We ran r2SCAN+rVV10 on monoclinic C13H7F4N (space group Pc) and found that its energy of formation is -0.29 eV/atom.
We ran DFT-r2SCAN on triclinic Rb2Ag(BF4)F2 (space group P1) and found that its energy of formation is -2.73 eV/atom.
When monoclinic Tl2Pb2TeO6 (space group C2/m) is calculated with DFT-r2SCAN, the energy of formation is -1.05 eV/atom.
When rhombohedral C21H15BiO6 (space group R3) is calculated with r2SCAN+rVV10, the energy of formation is -0.30 eV/atom.
We ran DFT-r2SCAN on tetragonal ScNiRh4In2 (space group P4/mmm) and found that its energy of formation is -0.56 eV/atom.
When LaSc3Zn2 (space group P4/mmm) is calculated with DFT-r2SCAN, the energy of formation is -0.24 eV/atom.
We ran DFT-r2SCAN on rhombohedral TlIF6 (space group R-3m) and found that its energy of formation is -1.71 eV/atom.
We ran r2SCAN+rVV10 on trigonal BaCa2Te3 (space group P-3m1) and found that its energy of formation is -1.96 eV/atom.
We ran DFT-r2SCAN on monoclinic CsRh3S5 (space group C2/m) and found that its energy of formation is -0.75 eV/atom.
We ran r2SCAN+rVV10 on orthorhombic Ba3AlP3 (space group Pnma) and found that its energy of formation is -1.21 eV/atom.
When orthorhombic Eu3Bi4S9 (space group Pnma) is calculated with r2SCAN+rVV10, the energy of formation is -1.20 eV/atom.
When tetragonal Y2MgRu2 (space group P4/mbm) is calculated with DFT-r2SCAN, the energy of formation is -0.22 eV/atom.